Computed values

La1 Pd1 Si1 (#194) | N12 | heat of formation: -0.9 eV per atom
Hf2 In1 Zn1 (#123) | SCAN (remark: doubtful: it includes the strain energy of another functional's geometry) | heat of formation: -0.3 eV per atom
B2 Ba1 O5 Sr1 (#1) | DFT-PBEsol | heat of formation: -2.8 eV per atom
Ge2 La2 Nb1 Ti1 (#115) | PET-OMat-S (machine-learned potential) | heat of formation: -0.6 eV per atom
Ba2 O4 Pt1 (#55) | r2SCAN+rVV10 (remark: doubtful: it includes the strain energy of another functional's geometry) | heat of formation: -2.0 eV per atom
Ca1 H1 N1 Sr1 (#160) | PET-OMAD-S (machine-learned potential) | heat of formation: -0.8 eV per atom
As2 Ca3 (#164) | DFT-PBEsol | heat of formation: -1.1 eV per atom
Ag1 Ta2 (#139) | LAK | heat of formation: 0.3 eV per atom
Ag2 Al1 Ba2 (#71) | DFT-HSE06 | heat of formation: -0.2 eV per atom
Ba2 Mg1 S4 Sr1 (#65) | WC (remark: doubtful: it includes the strain energy of another functional's geometry) | heat of formation: -1.8 eV per atom
S1 Se3 Ti1 W1 (#156) | HSE06+D3(BJ) | heat of formation: -1.0 eV per atom
L10 VPt | SCAN (remark: doubtful: it includes the strain energy of another functional's geometry) | heat of formation: -0.8 eV per atom